First-principles data

| Formula | Space group | System | Theory | Remark | Result |
|---|---|---|---|---|---|
| Li2ZnVO4 | P-6m2, no. 187 | - | GGA-PBE | doubtful | electronic DOS in a window of about ±0.2 eV centered on the Fermi energy 0.083 states/eV per atom |
| ordered GaP0.5As0.5 | P3m1, no. 156 | - | GFN1-xTB (tight binding) | - | modulus of rigidity (Hill average) 34.48 GPa; modulus of elasticity (Hill average) 87.51 GPa; c11 113.6 GPa; c12 44.30 GPa; c13 29.78 GPa; c33 132.9 GPa |
| ordered BiScSe1.5Te0.5S | - | isolated sheet | GGA-PBE | - | mean nearest-neighbour (NN) spacing 2.724 Å; thickness between the outermost atoms 7.073 Å; lattice parameter a 3.992 Å; unit-cell edge length b 7.006 Å; avg. NN distance at the Sc site (6 neighbors) 2.761 Å |
| RuPt2 | Immm, no. 71 | - | GGA-PBE | - | E_f 0.03 eV/atom |
| HfCo6Ge3Si3 | P-6m2, no. 187 | under uniaxial strain of -1.5% in the [11-20] direction | MACE-MPA-0 (machine-learned potential) | - | strain energy 2.444 meV/atom; uniaxial normal stress (compression negative) -4.171 GPa |
| H2ZrMoO6 | R-3, no. 148 | - | r2SCAN meta-GGA | - | E_f -1.91 eV/atom |
| FePtNi | Imm2 | on the lattice of FeCoNi | BLYP | - | computed E_gap 0.00 eV |
| HgV2P4O14 | P-1 | -3% biaxial strain in the (010) plane, other dimensions held | r2SCAN meta-GGA | - | largest local magnetic moment (spin contribution) 1.824 Bohr magnetons |